DFT results

## Ta$_3$NbNi$_2$ (Amm2)
r2SCAN results
mean interatomic distance between niobium and its 12 nearest neighbouring atoms: 2.843 angstrom

## Hf$_2$CrN (R$\bar{3}$m)
PBEsol+DMFT results
largest lasting magnetic moment of any d shell in the paramagnetic regime: 4.329 μB
maximum equal-time d-shell moment: 4.423 μB

## Cs$_2$ZnGeCl$_6$ (Fm$\bar{3}$m)
HISS results
remark: doubtful: the cell's symmetry or starting geometry may have kept it from a lower structure
average electron effective mass: 0.32 mₑ

## CuAg$_2$C$_3$N$_3$SeS$_2$ (Cm)
LDA results
ΔH$_f$: 0.23 eV atom⁻¹

## Sc4Au3Al (R-3m), at 3 GPa
HSE06 results
density of states within about 0.2 eV of the Fermi energy: 0.430 states/eV per atom

## MnCo$_2$Ni$_2$ (C2/m)
HSE06 results
total magnetic moment per atom: 1.92 μB/atom

## Ca$_2$SSe (R$\bar{3}$m), (0001)-plane biaxial strain: +1.5%
WC results
cell volume per atom: 24.3 Å^3/atom

## Pb$_3$SiO$_6$ (R$\bar{3}$)
HSE06 results
calculated minimum direct energy gap: 2.084 eV

## InGa$_4$AlN$_6$ (P3m1)
TASK results
calculated electronic band gap: 1.99 eV

## Sr$_3$Bi$_2$Se$_6$ (R$\bar{3}$m), uniaxially strained by -1% along [1$\bar{1}$00]
HISS results
calculated minimum direct energy gap: 1.486 eV

## Ba$_2$YS$_3$ (P$\bar{3}$m1)
TPSS results
remark: doubtful: it includes the strain energy of another functional's geometry
ΔH$_f$: -2.15 eV atom⁻¹

## Sn$_3$PtO$_8$ (Immm)
PET-OMAD-S (machine-learned potential) results
cell volume per atom: 11.8 Å^3/atom

## LiBiO2 (C2/c)
revM06 results
calculated minimum direct energy gap: 4.559 eV

## MgSe (magnesium selenide) (P4$_2$/mnm), +3.38% [001]/[110] shear strain
HSE06 results
calculated minimum direct energy gap: 3.626 eV
measured: unstrained MgSe (zincblende, F-43m): band gap = 4.0 eV

## Hg$_3$Zn$_3$Se$_5$Te (P3m1)
B3PW91 results
calculated minimum direct energy gap: 0.874 eV

## Sr$_2$Ca$_4$GeO$_8$ (I4/mmm)
r²SCAN+D3(BJ)-ATM results
mean clamped-ion dielectric constant: 3.393
direction-averaged n(0): 1.842
birefringence (n$_e$ − n$_o$): 0.007